Calculated properties

Formula & Case & Theory & Remark & Result \\
\hline
thermal ALD of Ru on Ru(10-11) from Ru(acac)2(CO)2, then O2, then H2 & doses: 10 Pa for 2 s then 100 Pa for 10 s then 100 Pa for 10 s, with 5 s purges, acac: acetylacetonate & a mean-field microkinetic model on r²SCAN+rVV10//rev-vdW-DF2 (worse than guessing on published processes) & this model missed its lab check; the precursor already loosens a ligand as it lands; the model has no sink for the precursor's carbon, so any that stays limits growth; saturation is unsure, as dense layers rebuild the surface; self-limited growth & net Ru growth per cycle (100 °C) 1.2 atoms/nm²; net Ru growth per cycle (200 °C) 1.7 atoms/nm²; net Ru growth per cycle (300 °C) 2.1 atoms/nm²; net Ru growth per cycle (400 °C) 2.5 atoms/nm² \\
three-step RuH2(PF3)4/SiH4/H2 thermal ALD process for RuSi on Ru/Si-terminated RuSi(110) (CsCl structure) & doses: 10 Pa for 2 s then 100 Pa for 10 s then 100 Pa for 10 s, with 5 s purges & a mean-field microkinetic model on r²SCAN+rVV10//rev-vdW-DF2 (worse than guessing on published processes) & this model missed its lab check; growth from the precursor alone may be false; unlimited, CVD-like growth from an endless supply of gas, off the film's composition; not yet steady & net Ru growth per cycle (300 °C) 1.4 atoms/nm²; net Si growth per cycle (300 °C) 2.1 atoms/nm² \\